First-principles data

Sb2As3Se9 (P21/c) by r²SCAN+rVV10 → G 11 GPa, Young's modulus 28 GPa
Cl3 Li1 Mn1 (R-3, #148) by HSE06 → calculated band-gap energy 5.18 eV
Hf4 S1 (P2/c, #13) by r²SCAN → ρ_calc 11.72 g/cm3, formation energy with respect to competing phases 77 meV/atom, energy of cohesion 6.31 eV per atom, density of states at the Fermi energy 0.52 per eV per atom
Al1 Cu1 Te4 Zn2 (I-42m, #121) by DD-RSH-CAM with spin-orbit coupling → calculated smallest vertical gap relative to the band gap Eg, both from DD-RSH-CAM 0.00 eV
B2 Co3 O6 (Pnnm, #58) by HSE06 (remark: the magnetic order is undecided) → magnetization M 0.27 Bohr magnetons per atom
Cu2 Li7 N3 (R-3m, #166), (11-20) facet by r²SCAN+rVV10 → VBM depth below vacuum 2.27 eV
ordered CuAlTe1.5Se0.5 (C2, #5) by r²SCAN → magnetization M 0.00 Bohr magnetons per atom
As2 Cd1 Sr2 (Cmc21, #36) by HSE06+D3 → magnetization M 0.00 Bohr magnetons per atom
A15 Mo3Ge, (110) facet by r²SCAN → WF 4.56 eV
O6 Sc2 Sr3 (I4/mmm, #139), temperature: 300 by self-consistent phonons (a learned potential corrected by PBEsol, on DFT's structure as the potential relaxed it when warm) → anharmonicity measure σ at room temperature excluding zero-point motion (SCPH, PBEsol-corrected potential) 0.27
Fe1 Ge3 (P-1, #2), (10-2) facet by r²SCAN → WF 4.50 eV
Ca2 O8 Zr3 (C2/m, #12) by HSE06 → atomic volume 14.3 Å^3/atom